DFT results

Task: estimate the r²SCAN result for an O vacancy defect near the interface of an amorphous Al2O3 film with a β-Ga2O3(-201) substrate (3.4 Å deep in the a-Al2O3 layer measured from interface 2, bonded to 3 Al) (remark: one site in one model; shallow levels aren't counted; a nearby site is lower; a lower state of another sort isn't counted; a lower structure may be missing).
Answer: stable charge across the gap of β-Ga2O3 2 e